Simulation summary

AM05 predicts that the (001) surface plane of Au5Cu6Zn in Immm, No. 71 (slab thickness = 17.7 Å) (remark: doubtful) has an average DOS within approximately ±0.2 eV of the Fermi level of 0.313 states/eV per atom.
HSE predicts that the (010) surface plane of FeMnS3 in P21/m, No. 11 (slab thickness = 11.3 Å) has a net magnetic moment μ of 1.11 μ_B/atom.
HSEsol gives the (100) surface plane of HfPTe in Immm, No. 71 (slab thickness = 10.8 Å) a VBM depth below vacuum of 4.73 eV.
GGA-PBEsol gives Al substituting for Sn in Y4SnBi2 in I-42d (1 in 4) an average DOS within approximately ±0.4 eV of the Fermi level of 0.833 states/eV per atom.
mBEEF predicts that a thin film exposing the (001) face of NiRuSi (thickness t ≈ 10 Å (ordered-cell indices), Ir substitution at the outermost Ni sites) has an average DOS within approximately ±0.2 eV of the Fermi level of 0.832 states/eV per atom.
MACE-MPA-0 (machine-learned potential) predicts that a neutral Rh-site vacancy in Al2CoRh in Fm-3m, No. 225 (32-atom supercell, referenced to the pure elements) has a formation energy E_f of 2.25 eV.
HSE predicts that BaCuO7Si2Sr in P21, No. 4 has a calculated band gap of 3.62 eV.
PET-OMat-S (machine-learned potential) predicts that a neutral Ni-site vacancy (9-fold site) in Ge4Ni3Pt3 in Amm2, No. 38 (30-atom supercell, referenced to the pure elements) has a formation energy E_f of 0.82 eV.
optB88-vdW predicts that a two-dimensional (2D) nanosheet of ordered Sn0.75Ge0.25SSe in Pm, No. 6 (1-layer-thick film) (remark: doubtful: it includes the strain energy of another functional's geometry) has an E_f of -0.21 eV/atom.
r²SCAN gives the neutral Y self-interstitial in Pd9TiY2 in P4/mmm, No. 123 (supercell size: 24 atoms) (remark: doubtful: the cell's symmetry or starting geometry may have kept it from a lower structure) an average DOS within approximately ±0.4 eV of the Fermi level of 0.325 states/eV per atom.
GGA-PBEsol predicts that Cu4P2Sc in R-3m, No. 166 has an elastic modulus C33 of 209.6 GPa, an elastic modulus C44 of 51.18 GPa, a VRH Poisson's ratio of 0.343, a longitudinal sound velocity v_l (polycrystalline) of 5.609 km/s, a transverse elastic wave velocity in the polycrystal of 2.744 km/s and a Debye temperature (elastic) of 389.4 K.
r2SCAN+D4 predicts that neutral interstitial He in CuO4Se in C2/c, No. 15 (36-atom supercell, referenced to the pure elements) (remark: doubtful: it includes the strain energy of another functional's geometry) has a formation energy E_f of 0.23 eV.